| Compound | Symmetry | System | Theory | Remark | B_0 [GPa] | measured |
|---|---|---|---|---|---|---|
| monoclinic Cu2GeHgS2SeTe | Cm, No. 8 | - | PET-OMAD-S (machine-learned potential) | - | 63 | - |
| tetragonal AuCaCdGe2 | I-4m2, No. 119 | - | MACE-MPA-0 (machine-learned potential) | - | 63 | - |
| trigonal C6Ge3Ta2Ti | P3m1, No. 156 | - | MACE-MPA-0 (machine-learned potential) | - | 175 | - |
| trigonal AlIn5P5Sb | P3m1, No. 156 | - | DFT (PBEsol) | - | 63 | - |
| cubic S | Pm-3m, No. 221 | at 1.5 GPa | PET-OMat-S (machine-learned potential) | - | 91 | S (Fddd) at ambient pressure: bulk modulus 7.8 GPa (298 K) |
| RuAu7 | I4/mmm | - | SevenNet-0 (machine-learned potential) | doubtful | 132 | - |
| hexagonal C2GaW3 | P63/mmc, No. 194 | - | PET-OMat-S (machine-learned potential) | - | 223 | - |
| monoclinic Co4GaY4 | C2/m, No. 12 | - | DFT (r2SCAN) | - | 87 | - |
| trigonal C4MoSiTi2 | P3m1, No. 156 | - | DFT (PBEsol) | - | 197 | - |
| C7H5Bi | Pc | - | HSE06+D3 | - | 11 | - |
| tetragonal Fe3OsTa4 | P4/mmm, No. 123 | - | PET-OMat-S (machine-learned potential) | - | 225 | - |
| Ti4CrMoPt2 | P4/mmm | on the lattice of Ti4CrMoCo2 | DFT (PBEsol) | - | 283 | - |
| CaLi2Ga | Fm-3m | - | PET-OMAD-S (machine-learned potential) | - | 30 | - |
| NiTl2F6 | P-3m1 | - | DFT (PBEsol) | - | 30 | - |
| tetragonal PPbPd5 | P4/mmm, No. 123 | - | DFT (r2SCAN) | - | 155 | - |
| Ti3Fe2Pt | P4/mmm | - | DFT (PBEsol) | - | 209 | - |